Calculated properties

In2ZnCu2Se4S [Cm] by PET-OMat-S (machine-learned potential) -> lowest zone-centre optic mode frequency (negative when imaginary) 40.57 cm^-1